Calculated properties

Sr2Ag6In [P-3m1] was studied in HSE06 hybrid DFT, where its enthalpy of formation equals -0.22 eV atom⁻¹.